First-principles data

compound, space group, system, functional, remark, E_f [eV/atom], experiment
ScAl3O6, P-3m1, -, r²SCAN+rVV10, doubtful: it includes the strain energy of another functional's geometry, -3.46, -
BiSbSeTe2, -, sheet, PBEsol, doubtful: it includes the strain energy of another functional's geometry, -0.20, -
TiSiN2O, P21, -, MACE-MPA-0 (machine-learned potential), -, -1.73, -
HgCdSeTe, Pmm2, -, r2SCAN, -, -0.42, -
CoAl, R-3m, -, rev-vdW-DF2, -, -0.26, CoAl (Pm-3m): formation enthalpy = -26 kcal/mol (298 K)
emplectite (CuBiS2), -, -, MACE-MPA-0 (machine-learned potential), -, -0.29, "formation enthalpy = -138.2 kJ/mol, or -0.3581 eV/atom (298 K, EMF)"
NbSi2, Fm-3m, -, PBEsol, -, 0.32, "NbSi2 (hexagonal, P6222): formation enthalpy = -138.1 kJ/mol (298 K)"
BaCaHf2O6, Pmm2, -, MACE-MPA-0 (machine-learned potential), -, -3.48, -
MgO, -, two-dimensional crystal, PBEsol, doubtful: it includes the strain energy of another functional's geometry, -2.30, -
VNBr, Cmmm, -, PET-OMat-S (machine-learned potential), -, -0.39, -
SiSn, I-4m2, -, LDA, -, 0.36, -
Ru5Co, P-6m2, -, PET-OMat-S (machine-learned potential), -, 0.06, -